Computed values

- Si-terminated TiSi₂(111) surface (C54 structure) dosed in turn with TiI₄, SiCl₄ and H₂ during thermal ALD of TiSi₂, doses: 10 Pa for 2 s then 100 Pa for 10 s then 100 Pa for 10 s, with 5 s purges: a mean-field microkinetic model on rev-vdW-DF2 (worse than guessing on published processes) (remark: this model missed its lab check; saturation is unsure, as dense layers rebuild the surface; self-limited growth, off the film's composition) net Si growth per cycle (300 °C) 0.23 atoms/nm², net Ti growth per cycle (300 °C) 0.21 atoms/nm²
- thermal ALD of WSi2 on Si-terminated tetragonal WSi2(112) from W(CO)6, then SiH2Cl2, doses: 10 Pa for 2 s then 100 Pa for 10 s, with 5 s purges: a mean-field microkinetic model on optB88-vdW//rev-vdW-DF2 (worse than guessing on published processes) (remark: this model missed its lab check; growth from the precursor alone may be false; the model has no sink for the precursor's carbon, so any that stays limits growth; unlimited, CVD-like growth from an endless supply of gas, off the film's composition) net Si growth per cycle (400 °C) 0.14 atoms/nm², net W growth per cycle (400 °C) 31 atoms/nm²